Simulation summary

r2SCAN predicts that WSi<sub>2</sub> (I4/mmm) (C11b structure, (010)[100] shear, all other stress components relaxed) has a lowest phonon frequency (over a small supercell's wavevectors without the translations, negative if imaginary, at 14% shear strain) of 1.30 THz.

r2SCAN predicts that RuAl (Pm-3m) (uniaxial tension along [100] superimposed on a constant hydrostatic pressure of 8 GPa, other stress components relaxed, stress and strain relative to the hydrostatic state) has a lowest phonon frequency (over a small supercell's wavevectors without the translations, negative if imaginary, at 15% tensile strain) of 2.33 THz.

r2SCAN predicts that ZrB2 (P6/mmm) (AlB2-type structure, in shear on (11-22) along [11-2-3], other stresses relaxed) has a lowest phonon frequency (over a small supercell's wavevectors without the translations, negative if imaginary, at 14% shear strain) of 5.72 THz and a lowest phonon frequency (over a small supercell's wavevectors without the translations, negative if imaginary, at 17.5% shear strain) of 4.64 THz.

r2SCAN predicts that Al (Fm-3m) ((111)[11-2] shear with a fixed superimposed hydrostatic pressure of 8 GPa, other stresses relaxed to their hydrostatic values, stress and strain in excess of the hydrostatic preload) has a lowest phonon frequency (over a small supercell's wavevectors without the translations, negative if imaginary, at 10.5% shear strain) of 3.10 THz and a lowest phonon frequency (over a small supercell's wavevectors without the translations, negative if imaginary, at 14% shear strain) of 1.71 THz.

r2SCAN predicts that Au (Fm-3m) (sheared along [110] on (001), cell otherwise free to relax) (remark: past the first instability in r2SCAN) has a lowest phonon frequency (over a small supercell's wavevectors without the translations, negative if imaginary, at 10.5% shear strain) of 0.82 THz.

r2SCAN predicts that CdTe (F-43m) (under uniaxial tension along [111], all other stress components relaxed) has a lowest phonon frequency (over a small supercell's wavevectors without the translations, negative if imaginary, at 15% tensile strain) of 0.73 THz.

r2SCAN predicts that Ir (Fm-3m) (sheared along [100] on (001), cell otherwise free to relax) has a lowest phonon frequency (over a small supercell's wavevectors without the translations, negative if imaginary, at 7% shear strain) of 2.35 THz and a lowest phonon frequency (over a small supercell's wavevectors without the translations, negative if imaginary, at 10.5% shear strain) of 1.19 THz.

r2SCAN predicts that LiTaO<sub>3</sub> (R3c) (LiNbO<sub>3</sub>-type, (01-12)[01-1-1] shear, other stress components relaxed) has a lowest phonon frequency (over a small supercell's wavevectors without the translations, negative if imaginary, at 14% shear strain) of 3.15 THz.

r2SCAN gives W (Im-3m) (stretched along [100] with all other stress components relaxed to a constant 2 GPa hydrostatic tension, stress and strain in excess of their hydrostatic values) a lowest phonon frequency (over a small supercell's wavevectors without the translations, negative if imaginary, at 12.5% tensile strain) of 2.24 THz.

r2SCAN gives Al<sub>2</sub>O<sub>3</sub> (R-3c) (corundum structure, under hydrostatic tension) a lowest phonon frequency (over a small supercell's wavevectors without the translations, negative if imaginary, at 6% mean linear strain) of 4.49 THz and a lowest phonon frequency (over a small supercell's wavevectors without the translations, negative if imaginary, at 8% mean linear strain) of 3.26 THz.

r2SCAN predicts that NiAl (Pm-3m) (under [100] uniaxial compressive stress) (remark: past the first instability in r2SCAN) has a lowest phonon frequency (over a small supercell's wavevectors without the translations, negative if imaginary, at 12% compressive strain) of -1.85 THz, a lowest phonon frequency (over a small supercell's wavevectors without the translations, negative if imaginary, at 20% compressive strain) of -3.85 THz and a lowest phonon frequency (over a small supercell's wavevectors without the translations, negative if imaginary, at 30% compressive strain) of -9.65 THz.

r2SCAN gives ZrN (Fm-3m) (sheared along [11-2] on (111), cell otherwise free to relax) (remark: past the first instability in r2SCAN) a lowest phonon frequency (over a small supercell's wavevectors without the translations, negative if imaginary, at 28% shear strain) of -1.31 THz, a lowest phonon frequency (over a small supercell's wavevectors without the translations, negative if imaginary, at 31.5% shear strain) of -3.31 THz and a lowest phonon frequency (over a small supercell's wavevectors without the translations, negative if imaginary, at 35% shear strain) of -6.05 THz.

r2SCAN gives Si (Fd-3m) (sheared along [1-10] on (111), cell otherwise free to relax) a lowest phonon frequency (over a small supercell's wavevectors without the translations, negative if imaginary, at 24.5% shear strain) of 3.39 THz.

r2SCAN gives TiAl (P4/mmm) (L10 structure, in tension along [001], other stresses relaxed) (remark: past the first instability in r2SCAN) a lowest phonon frequency (over a small supercell's wavevectors without the translations, negative if imaginary, at 20% tensile strain) of 2.53 THz and a lowest phonon frequency (over a small supercell's wavevectors without the translations, negative if imaginary, at 30% tensile strain) of -0.69 THz.

r2SCAN gives InP (F-43m) (uniaxial tension along [100] superimposed on a constant hydrostatic pressure of 8 GPa, other stress components relaxed, stress and strain relative to the hydrostatic state) (remark: past the first instability in r2SCAN) a lowest phonon frequency (over a small supercell's wavevectors without the translations, negative if imaginary, at 20% tensile strain) of 1.55 THz and a lowest phonon frequency (over a small supercell's wavevectors without the translations, negative if imaginary, at 30% tensile strain) of 0.50 THz.

r2SCAN predicts that MoSi2 (I4/mmm) (C11b structure, in shear on (010) along [100], other stresses relaxed) (remark: past the first instability in r2SCAN) has a lowest phonon frequency (over a small supercell's wavevectors without the translations, negative if imaginary, at 17.5% shear strain) of -3.96 THz, a lowest phonon frequency (over a small supercell's wavevectors without the translations, negative if imaginary, at 21% shear strain) of -5.54 THz and a lowest phonon frequency (over a small supercell's wavevectors without the translations, negative if imaginary, at 24.5% shear strain) of -6.56 THz.

r2SCAN predicts that GaN (P6<sub>3</sub>mc) (wurtzite, uniaxial tension along [2-1-10], all other stress components relaxed) has a lowest phonon frequency (over a small supercell's wavevectors without the translations, negative if imaginary, at 22.5% tensile strain) of 2.46 THz.

r2SCAN gives TaN (P-6m2) (WC structure, sheared on the (0001) plane in the [1-100] direction with 4 GPa superimposed hydrostatic pressure, other stresses relaxed, stress and strain measured from the pressurized state) a lowest phonon frequency (over a small supercell's wavevectors without the translations, negative if imaginary, at 14% shear strain) of 3.30 THz.

r2SCAN predicts that GaAs (F-43m) ((111)[11-2] shear test under a steady hydrostatic tensile preload of 2 GPa, otherwise free to deform, stress and strain zeroed after preloading) has a lowest phonon frequency (over a small supercell's wavevectors without the translations, negative if imaginary, at 31.5% shear strain) of 1.76 THz.

r2SCAN predicts that TiSi<sub>2</sub> (Fddd) (C54 structure, axes b < a < c, in compression along [001], other stresses relaxed) (remark: past the first instability in r2SCAN) has a lowest phonon frequency (over a small supercell's wavevectors without the translations, negative if imaginary, at 16% compressive strain) of -3.22 THz.

r²SCAN+rVV10 gives WSe<sub>2</sub> (P6<sub>3</sub>/mmc) (2H phase, stretched in the [0001] direction, transverse and shear stresses relaxed) a lowest phonon frequency (over a small supercell's wavevectors without the translations, negative if imaginary, at 8.8% tensile strain) of 0.26 THz.

r2SCAN predicts that SiO<sub>2</sub> (P3<sub>1</sub>21) (alpha-quartz form, [2-1-10] tensile test, cell otherwise relaxed) has a lowest phonon frequency (over a small supercell's wavevectors without the translations, negative if imaginary, at 22.5% tensile strain) of 1.18 THz, a lowest phonon frequency (over a small supercell's wavevectors without the translations, negative if imaginary, at 30% tensile strain) of -1.56 THz and a lowest phonon frequency (over a small supercell's wavevectors without the translations, negative if imaginary, at 32.5% tensile strain) of -1.76 THz.

r2SCAN predicts that SiC (F-43m) (under uniaxial tension along [110], all other stress components relaxed) has a lowest phonon frequency (over a small supercell's wavevectors without the translations, negative if imaginary, at 22.5% tensile strain) of 7.01 THz.

r2SCAN predicts that CoSi<sub>2</sub> (Fm-3m) (cubic fluorite phase, isotropic in-plane tensile strain in (111), stress-free along the normal) (remark: past the first instability in r2SCAN) has a lowest phonon frequency (over a small supercell's wavevectors without the translations, negative if imaginary, at 6% biaxial strain) of -1.38 THz, a lowest phonon frequency (over a small supercell's wavevectors without the translations, negative if imaginary, at 10% biaxial strain) of -2.76 THz and a lowest phonon frequency (over a small supercell's wavevectors without the translations, negative if imaginary, at 16% biaxial strain) of -3.84 THz.